compound & case & theory & remark & result \\
\hline
bare (001) surface of C54-TiSi2 & Si atom (bonded to 2 H and 2 Cl, and to Ti and 2 Si of the surface) of intact adsorbed SiH2Cl2, areal coverage of 0.64 per square nanometer & PBEsol ΔSCF on r2SCAN+rVV10 geometries & not checked against measurements; the thin slab distorts; the surface is metastable, as it has a lower form; at best metastable, as a reacted form is lower & core-level Si 2p3/2 binding-energy shift (relative to Si bonded to 2 H and 2 Cl in gaseous SiH2Cl2, after adding the adsorbate-free surface's work function) -3.90 eV \\
Ru(0001), with a quarter layer of O in hcp hollows (2×2) & Si atom (in C6H14NSi; bonded to N, and to O and 2 Ru of the surface) of reacted SiH3(NiPr2) (split into C6H14NSi (on O and Ru) and 3 × H (on Ru)), coverage 0.99 per nm² & PBEsol ΔSCF on r2SCAN+rVV10 geometries & not checked against measurements; other products may be lower & core-level Si 2p3/2 binding-energy shift (relative to Si bonded to 3 H and N in gaseous SiH3(NiPr2), after adding the adsorbate-free surface's work function) -1.06 eV \\
0.5 ML O(3-fold hollow)/Mo(110)-(2×1) & Si atom (bonded to 3 H and N; Si-N 1.73 Å; one of 2 alike) of intact adsorbed trisilylamine, areal coverage of 0.89 per square nanometer & r2SCAN ΔSCF on r2SCAN+rVV10 geometries & not checked against measurements; at best metastable, as a reacted form is lower & core-level Si 2p3/2 binding-energy shift (relative to Si bonded to 3 H and N in gaseous SiH3(NSi2H6), after adding the adsorbate-free surface's work function) -1.00 eV; initial-state part of the Si 2p3/2 shift (relative to Si bonded to 3 H and N in gaseous SiH3(NSi2H6), after adding the adsorbate-free surface's work function) 1.40 eV; final-state (screening) part of the Si 2p3/2 shift (relative to Si bonded to 3 H and N in gaseous SiH3(NSi2H6), after adding the adsorbate-free surface's work function) -2.40 eV \\
amorphous SiO2 with 4.1 OH per nm² & Si atom (in C6H14NSi; bonded to N and 2 C, and to O of the surface) of the adsorbed product of the step O-H* + SiMe3(NC4H8) → O-SiMe2(NC4H8)* + CH4, coverage 0.69 per nm² & PBEsol ΔSCF on r2SCAN+rVV10 geometries & not checked against measurements; one small patch, and a learned potential made the glass; the surface is metastable, as it has a lower form; the product may have lower forms & core-level Si 2p3/2 binding-energy shift (relative to Si bonded to N and 3 C in gaseous SiMe3(NC4H8)) 1.23 eV \\
amorphous InGaZnO4 surface with OH at an areal density of 6.9 nm⁻² & Si atom (bonded to 3 H and N, and to O of the surface) of intact adsorbed SiH3(NMe2), areal coverage of 0.86 per square nanometer & r2SCAN ΔSCF on r2SCAN+rVV10 geometries & not checked against measurements; one small patch, and a learned potential made the glass; the surface is metastable, as it has a lower form; partly dissociated, with a bond stretched by over 18% & core-level Si 2p3/2 binding-energy shift (relative to Si bonded to 3 H and N in gaseous SiH3(NMe2)) -0.89 eV; initial-state part of the Si 2p3/2 shift (relative to Si bonded to 3 H and N in gaseous SiH3(NMe2)) 0.37 eV; final-state (screening) part of the Si 2p3/2 shift (relative to Si bonded to 3 H and N in gaseous SiH3(NMe2)) -1.26 eV \\
clean Ir(111) & Si atom (bonded to 3 C and Cl) of intact adsorbed SiMe3Cl, areal coverage of 0.98 per square nanometer & PBEsol ΔSCF on r2SCAN+rVV10 geometries & not checked against measurements; at best metastable, as a reacted form is lower & core-level Si 2p3/2 binding-energy shift (relative to Si bonded to 3 C and Cl in gaseous SiMe3Cl, after adding the adsorbate-free surface's work function) -0.41 eV \\
clean W(110) & Si atom (in C5H15N2Si; bonded to 2 N and C, and to 2 W of the surface) of reacted SiMe2(NMe2)2 (split into C5H15N2Si (on W) and CH3 (on W)), areal coverage of 0.88 per square nanometer & r2SCAN ΔSCF on r2SCAN+rVV10 geometries & not checked against measurements; other products may be lower & core-level Si 2p3/2 binding-energy shift (relative to Si bonded to 2 N and 2 C in gaseous SiMe2(NMe2)2, after adding the adsorbate-free surface's work function) -0.82 eV; initial-state part of the Si 2p3/2 shift (relative to Si bonded to 2 N and 2 C in gaseous SiMe2(NMe2)2, after adding the adsorbate-free surface's work function) 1.84 eV; final-state (screening) part of the Si 2p3/2 shift (relative to Si bonded to 2 N and 2 C in gaseous SiMe2(NMe2)2, after adding the adsorbate-free surface's work function) -2.66 eV \\
clean CoSi2(111) surface with Si–Co–Si trilayer termination & Si atom (bonded to 2 H, and to Co and Si of the surface) of intact adsorbed SiH2, areal coverage of 0.91 per square nanometer & RPBE ΔSCF on r2SCAN+rVV10 geometries & not checked against measurements & core-level Si 2p3/2 binding-energy shift (relative to Si bonded to 2 H in gaseous SiH2, after adding the adsorbate-free surface's work function) -3.92 eV \\
clean (010)-oriented NiSi surface (Pnma convention, b shorter than a and c) & Si atom (bonded to 4 Cl, and to Si of the surface) of intact adsorbed SiCl4, areal coverage of 0.89 per square nanometer & PBEsol ΔSCF on r2SCAN+rVV10 geometries & not checked against measurements; the thin slab distorts; the surface is metastable, as it has a lower form; at best metastable, as a reacted form is lower & core-level Si 2p3/2 binding-energy shift (relative to Si bonded to 4 Cl in gaseous SiCl4, after adding the adsorbate-free surface's work function) -3.40 eV \\
surface-hydroxylated m-HfO2(-111) (2.3 OH_t and 2.3 OH_br per nm²) & Si atom (in C3H9Si; bonded to 3 C, and to O of the surface) of reacted SiMe3(OMe) (split into C3H9Si (on O) and CH3O (on Hf)), areal coverage of 0.76 per square nanometer & PBEsol ΔSCF on r2SCAN+rVV10 geometries & not checked against measurements; other products may be lower & core-level Si 2p3/2 binding-energy shift (relative to Si bonded to O and 3 C in gaseous SiMe3(OMe)) -0.18 eV \\
clean RuAl(110) surface & Si atom (in Cl2Si; bonded to 2 Cl, and to 2 Ru of the surface) of reacted SiHCl3 (split into Cl2Si (on Ru), H (on Ru) and Cl (on Al and Ru)), areal coverage of 1.00 per square nanometer & r2SCAN ΔSCF on r2SCAN+rVV10 geometries & not checked against measurements; other products may be lower & core-level Si 2p3/2 binding-energy shift (relative to Si bonded to H and 3 Cl in gaseous SiHCl3, after adding the adsorbate-free surface's work function) -4.55 eV; initial-state part of the Si 2p3/2 shift (relative to Si bonded to H and 3 Cl in gaseous SiHCl3, after adding the adsorbate-free surface's work function) -1.27 eV; final-state (screening) part of the Si 2p3/2 shift (relative to Si bonded to H and 3 Cl in gaseous SiHCl3, after adding the adsorbate-free surface's work function) -3.28 eV \\
bare NiAl(110) & Si atom (in H7NSi3; bonded to 2 H and N, and to 2 Ni and Al of the surface) of reacted trisilylamine (split into H7NSi3 (on Al and Ni) and 2 × H (on Ni)), coverage 1.08 per nm² & RPBE ΔSCF on r2SCAN+rVV10 geometries & not checked against measurements; other products may be lower & core-level Si 2p3/2 binding-energy shift (relative to Si bonded to 3 H and N in gaseous SiH3(NSi2H6), after adding the adsorbate-free surface's work function) -2.15 eV \\
clean Rh(111) & Si atom (in C2H6Si; bonded to 2 C, and to 3 Rh of the surface) of reacted SiMe3Cl (split into C2H6Si (on Rh), CH3 (on Rh) and Cl (on Rh)), areal coverage of 1.01 per square nanometer & r2SCAN ΔSCF on r2SCAN+rVV10 geometries & not checked against measurements; other products may be lower & core-level Si 2p3/2 binding-energy shift (relative to Si bonded to 3 C and Cl in gaseous SiMe3Cl, after adding the adsorbate-free surface's work function) -2.55 eV; initial-state part of the Si 2p3/2 shift (relative to Si bonded to 3 C and Cl in gaseous SiMe3Cl, after adding the adsorbate-free surface's work function) 0.57 eV; final-state (screening) part of the Si 2p3/2 shift (relative to Si bonded to 3 C and Cl in gaseous SiMe3Cl, after adding the adsorbate-free surface's work function) -3.12 eV \\
clean MgO(100) surface & Si atom (in H9NSi3; bonded to 2 H and N, and to O of the surface) of reacted trisilylamine (rearranged), areal coverage of 0.71 per square nanometer & PBEsol ΔSCF on r2SCAN+rVV10 geometries & not checked against measurements; other products may be lower & core-level Si 2p3/2 binding-energy shift (relative to Si bonded to 3 H and N in gaseous SiH3(NSi2H6)) -1.51 eV \\
F-terminated amorphous Al2O3 (7.2 F nm⁻²) & Si atom (bonded to 3 H and N) of intact adsorbed SiH3(NiPr2), areal coverage of 0.90 per square nanometer & r2SCAN ΔSCF on r2SCAN+rVV10 geometries & not checked against measurements; one small patch, and a learned potential made the glass; the surface is metastable, as it has a lower form; a bond of the surface opens & core-level Si 2p3/2 binding-energy shift (relative to Si bonded to 3 H and N in gaseous SiH3(NiPr2)) 1.38 eV; initial-state part of the Si 2p3/2 shift (relative to Si bonded to 3 H and N in gaseous SiH3(NiPr2)) 2.25 eV; final-state (screening) part of the Si 2p3/2 shift (relative to Si bonded to 3 H and N in gaseous SiH3(NiPr2)) -0.87 eV \\
TiN(111) with a complete O monolayer at the would-be N positions and 1/3 ML of H bound to O & Si atom (in C6H19N2Si, which has no bond to the surface; bonded to 2 N and 2 C) of reacted SiMe2(NMe2)2 (turned into C6H19N2Si (with H from the slab, with no bond to the surface)), areal coverage of 1.08 per square nanometer & r2SCAN ΔSCF on r2SCAN+rVV10 geometries & not checked against measurements; an idealized termination; other products may be lower; the hole is probably overscreened in this small cell; a charge-transfer final state, so the main line may lie higher & core-level Si 2p3/2 binding-energy shift (relative to Si bonded to 2 N and 2 C in gaseous SiMe2(NMe2)2, after adding the adsorbate-free surface's work function) 0.92 eV; final-state (screening) part of the Si 2p3/2 shift (relative to Si bonded to 2 N and 2 C in gaseous SiMe2(NMe2)2, after adding the adsorbate-free surface's work function) -1.14 eV \\
clean bixbyite In2O3(111) surface & Si atom (in C3H9Si; bonded to 3 C, and to O of the surface) of the adsorbed product of the step SiMe3(NMe2) → SiMe3* + NMe2*, areal coverage of 0.56 per square nanometer & PBEsol ΔSCF on r2SCAN+rVV10 geometries & not checked against measurements; the product may have lower forms & core-level Si 2p3/2 binding-energy shift (relative to Si bonded to N and 3 C in gaseous SiMe3(NMe2)) -0.01 eV \\
bare β-Si3N4 (0001) surface & Si atom (bonded to 3 C and Cl) of intact adsorbed SiMe3Cl, areal coverage of 0.67 per square nanometer & HSE06 ΔSCF on r2SCAN+rVV10 geometries & not checked against measurements; the surface is metastable, as it has a lower form; at best metastable, as a reacted form is lower & core-level Si 2p3/2 binding-energy shift (relative to Si bonded to 3 C and Cl in gaseous SiMe3Cl) 0.64 eV \\
distorted, bare (100) slab of cubic TaN & Si atom (in H2ISi; bonded to 2 H and I, and to Ta of the surface) of reacted SiH2I2 (split into H2ISi (on Ta) and I (on Ta)), areal coverage of 0.65 per square nanometer & PBEsol ΔSCF on r2SCAN+rVV10 geometries & not checked against measurements; the thin slab distorts; the surface is metastable, as it has a lower form; the slab is probably too thin, so it may be 0.4 eV off; other products may be lower & core-level Si 2p3/2 binding-energy shift (relative to Si bonded to 2 H and 2 I in gaseous SiH2I2, after adding the adsorbate-free surface's work function) -4.33 eV \\
bare Si(100), with buckled dimers (p(2×2)) & Si atom (in SiH3; bonded to 3 H, and to Si of the surface) of reacted SiH4 (split into SiH3 (on Si) and H (on Si)), coverage 0.85 per nm² & PBEsol ΔSCF on r2SCAN+rVV10 geometries & not checked against measurements; other products may be lower & core-level Si 2p3/2 binding-energy shift (relative to Si bonded to 4 H in gaseous SiH4) -1.90 eV \\
clean AlN(10-10) surface & Si atom (in C4H12NSi; bonded to 2 C and N, and to N of the surface) of reacted SiMe2(NMe2)2 (split into C4H12NSi (on Al and N) and C2H6N (on Al)), areal coverage of 1.08 per square nanometer & PBEsol ΔSCF on r2SCAN+rVV10 geometries & not checked against measurements; other products may be lower & core-level Si 2p3/2 binding-energy shift (relative to Si bonded to 2 N and 2 C in gaseous SiMe2(NMe2)2) 0.19 eV \\
GaN(10-10), with one NH2 on each top Ga and one H on each top N & Si atom (in C3H9Si; bonded to 3 C, and to N of the surface) of the adsorbed product of the step N-H* + SiMe3(NMe2) → N-SiMe3* + HNMe2, coverage 1.01 per nm² & r2SCAN ΔSCF on r2SCAN+rVV10 geometries & not checked against measurements; the product may have lower forms & core-level Si 2p3/2 binding-energy shift (relative to Si bonded to N and 3 C in gaseous SiMe3(NMe2)) -1.24 eV; initial-state part of the Si 2p3/2 shift (relative to Si bonded to N and 3 C in gaseous SiMe3(NMe2)) -0.12 eV; final-state (screening) part of the Si 2p3/2 shift (relative to Si bonded to N and 3 C in gaseous SiMe3(NMe2)) -1.12 eV \\
Ge(100)-(2×1), with one H on each dimer atom & Si atom (in C3H9Si; bonded to 3 C, and to Ge of the surface) of the adsorbed product of the step Ge-H* + SiMe3(NMe2) → Ge-SiMe3* + HNMe2, coverage 0.78 per nm² & r2SCAN ΔSCF on r2SCAN+rVV10 geometries & not checked against measurements; the product may have lower forms & core-level Si 2p3/2 binding-energy shift (relative to Si bonded to N and 3 C in gaseous SiMe3(NMe2)) -1.35 eV; initial-state part of the Si 2p3/2 shift (relative to Si bonded to N and 3 C in gaseous SiMe3(NMe2)) 0.76 eV; final-state (screening) part of the Si 2p3/2 shift (relative to Si bonded to N and 3 C in gaseous SiMe3(NMe2)) -2.11 eV \\